DFT results

- pyrite-type CdSe2 (space group Pa-3), temperature: 600, bands: hse06, doping: 19: r²SCAN's bands fitted to HSE06's (with spin-orbit coupling) E_g used (HSE06+SOC, < 0 for band overlap) 1.47 eV
- tetragonal GeO2, temperature: 900, bands: hse06, doping: 21: r²SCAN's bands fitted to HSE06's (with spin-orbit coupling) E_g used (HSE06+SOC, < 0 for band overlap) 3.82 eV
- Mg2Si (space group Fm-3m), temperature: 900, bands: hse06, doping: 19: r²SCAN's bands fitted to HSE06's (with spin-orbit coupling) E_g used (HSE06+SOC, < 0 for band overlap) 0.55 eV
- monoclinic SSiTe (space group P2_1/c), temperature: 600, bands: hse06, doping: 19: r²SCAN's bands fitted to HSE06's (with spin-orbit coupling) E_g used (HSE06+SOC, < 0 for band overlap) 2.88 eV
- monoclinic P14Sr3 (space group P2_1/c), temperature: 600, bands: hse06, doping: 19: r²SCAN's bands fitted to HSE06's (with spin-orbit coupling) E_g used (HSE06+SOC, < 0 for band overlap) 2.54 eV
- MgCd2S3 (space group Cmc21): r²SCAN's bands fitted to HSE06's (with spin-orbit coupling) E_g used (HSE06+SOC, < 0 for band overlap) 2.92 eV
- α-As2Te3, temperature: 600, bands: hse06, doping: 19: r²SCAN's bands fitted to HSE06's (with spin-orbit coupling) E_g used (HSE06+SOC, < 0 for band overlap) 0.58 eV
- cinnabar (HgS): r²SCAN's bands fitted to HSE06's (with spin-orbit coupling) E_g used (HSE06+SOC, < 0 for band overlap) 2.11 eV
- trigonal CdSe (space group P3_221), temperature: 600, bands: hse06, doping: 21: r²SCAN's bands fitted to HSE06's (with spin-orbit coupling) E_g used (HSE06+SOC, < 0 for band overlap) 0.93 eV
- tetragonal Ag2GeS4Sr (space group I-42m), temperature: 300, bands: hse06, doping: 19: r²SCAN's bands fitted to HSE06's (with spin-orbit coupling) E_g used (HSE06+SOC, < 0 for band overlap) 1.36 eV
- stannite CdCu2SiTe4, temperature: 600, bands: hse06, doping: 19: r²SCAN's bands fitted to HSE06's (with spin-orbit coupling) E_g used (HSE06+SOC, < 0 for band overlap) 1.09 eV
- ZnAs (space group Pbca), temperature: 600, bands: hse06, doping: 19: r²SCAN's bands fitted to HSE06's (with spin-orbit coupling) E_g used (HSE06+SOC, < 0 for band overlap) 0.91 eV
- tetragonal Be4CdTe5 (space group I-4), temperature: 900, bands: hse06, doping: 19: r²SCAN's bands fitted to HSE06's (with spin-orbit coupling) E_g used (HSE06+SOC, < 0 for band overlap) 2.54 eV
- rhombohedral AsCa2I (space group R-3m), temperature: 600, bands: hse06, doping: 19: r²SCAN's bands fitted to HSE06's (with spin-orbit coupling) E_g used (HSE06+SOC, < 0 for band overlap) 2.15 eV
- monoclinic Cs4S14Ti3 (space group C2/c): r²SCAN's bands fitted to HSE06's (with spin-orbit coupling) E_g used (HSE06+SOC, < 0 for band overlap) 2.28 eV
- monoclinic As3SbSi2Zn2 (space group C2), temperature: 600, bands: hse06, doping: 20: r²SCAN's bands fitted to HSE06's (with spin-orbit coupling) E_g used (HSE06+SOC, < 0 for band overlap) 1.30 eV
- orthorhombic AlO6Y3 (space group Cmc2_1), temperature: 900, bands: hse06, doping: 21: r²SCAN's bands fitted to HSE06's (with spin-orbit coupling) E_g used (HSE06+SOC, < 0 for band overlap) 6.10 eV
- tetragonal AgInS2, temperature: 600, bands: hse06, doping: 19: r²SCAN's bands fitted to HSE06's (with spin-orbit coupling) E_g used (HSE06+SOC, < 0 for band overlap) 1.49 eV
- CsNaTiO3 (space group Cmcm): r²SCAN's bands fitted to HSE06's (with spin-orbit coupling) E_g used (HSE06+SOC, < 0 for band overlap) 5.15 eV
- In2Te2S (space group Imm2), temperature: 600, bands: hse06, doping: 19: r²SCAN's bands fitted to HSE06's (with spin-orbit coupling) E_g used (HSE06+SOC, < 0 for band overlap) 1.63 eV
- rhombohedral InSbTe3 (space group R3m), temperature: 300, bands: hse06, doping: 19: r²SCAN's bands fitted to HSE06's (with spin-orbit coupling) E_g used (HSE06+SOC, < 0 for band overlap) 0.12 eV
- CsZnTiOF5 (space group Imma): r²SCAN's bands fitted to HSE06's (with spin-orbit coupling) E_g used (HSE06+SOC, < 0 for band overlap) 4.95 eV
- Cd4ZnSe5 (space group R3m): r²SCAN's bands fitted to HSE06's (with spin-orbit coupling) E_g used (HSE06+SOC, < 0 for band overlap) 1.44 eV
- α-GeSe, temperature: 900, bands: hse06, doping: 20: r²SCAN's bands fitted to HSE06's (with spin-orbit coupling) E_g used (HSE06+SOC, < 0 for band overlap) 1.36 eV
- Cu2BeSiTe4 (space group I-42m), temperature: 600, bands: hse06, doping: 19: r²SCAN's bands fitted to HSE06's (with spin-orbit coupling) E_g used (HSE06+SOC, < 0 for band overlap) 0.62 eV
- monoclinic Cu2O7Sr4 (space group P2_1/c), temperature: 300, bands: hse06, doping: 20: r²SCAN's bands fitted to HSE06's (with spin-orbit coupling) E_g used (HSE06+SOC, < 0 for band overlap) 2.21 eV
- tetragonal AlCu2InS4 (space group I-4), temperature: 600, bands: hse06, doping: 19: r²SCAN's bands fitted to HSE06's (with spin-orbit coupling) E_g used (HSE06+SOC, < 0 for band overlap) 2.06 eV
- orthorhombic BiO4Ta (space group Pnna), temperature: 600, bands: hse06, doping: 19: r²SCAN's bands fitted to HSE06's (with spin-orbit coupling) E_g used (HSE06+SOC, < 0 for band overlap) 4.16 eV
- Ag2ZnGeTe4 (space group I-4), temperature: 300, bands: hse06, doping: 19: r²SCAN's bands fitted to HSE06's (with spin-orbit coupling) E_g used (HSE06+SOC, < 0 for band overlap) 0.86 eV
- orthorhombic Be2CdSe3 (space group Fdd2), temperature: 900, bands: hse06, doping: 20: r²SCAN's bands fitted to HSE06's (with spin-orbit coupling) E_g used (HSE06+SOC, < 0 for band overlap) 3.27 eV
- chalcopyrite BCuS2, temperature: 900, bands: hse06, doping: 20: r²SCAN's bands fitted to HSE06's (with spin-orbit coupling) E_g used (HSE06+SOC, < 0 for band overlap) 2.74 eV
- tetragonal Ga4Sb2SnTe (space group I-42m), temperature: 900, bands: hse06, doping: 20: r²SCAN's bands fitted to HSE06's (with spin-orbit coupling) E_g used (HSE06+SOC, < 0 for band overlap) 0.63 eV